1. CsMnSb [P4/nmm, tetragonal], Bi-on-Sb substitution (Bi_Sb), 1-in-8 replacement: PBE calculated largest eigenvalue gap in the neighborhood of the Fermi level 0.648 eV, calculated energy gap between occupied and unoccupied states 0.648 eV